Simulation summary

r²SCAN gives YAl3O6 (C2/m) a mass per unit volume of 4.04 g/cc, an energy above the convex hull of competing phases of 90 meV atom⁻¹ and a cohesive energy per atom of 6.59 eV atom⁻¹. r²SCAN gives ZrTaTcOs (F-43m) a mass per unit volume of 13.97 g/cc, an energy above the convex hull of competing phases of 21 meV atom⁻¹, a cohesive energy per atom of 7.59 eV atom⁻¹ and a Fermi-level density of states of 0.20 per eV per atom.